compound	symmetry	system	theory	result
LiScS2	No. 166	-2% biaxial strain parallel to (0001)	r2SCAN meta-GGA	total energy per atom referenced to zero strain 7.509 meV/atom; mean in-plane stress (negative in compression) -3.463 GPa
In2GaSe3	-	atomically thin sheet, +1% uniaxial strain along the shortest lattice vector, other dimensions fixed	HSE06@PBE	VBM depth below vacuum 6.24 eV